- amorphous SiO<sub>2</sub> surface at a coverage of 4.1 Si-CH<sub>3</sub> groups per nm², C atom (in C5H8O2; bonded to O and 3 C; C-O 1.42 Å, C-C 1.49 to 1.52 Å) of reacted acetylacetone (enol) (turned into C6H11O2 (with CH3 from the slab, on Si)), coverage = 0.69/nm2: HSE06 ΔSCF on r²SCAN+rVV10 geometries (remark: not checked against measurements; one small patch, and a learned potential made the glass; other products may be lower) core-level C 1s binding-energy shift (relative to C bonded to O and 2 C in gaseous Hacac, 1.31, 1.38 and 1.49 Å from its heavy neighbours) -1.56 eV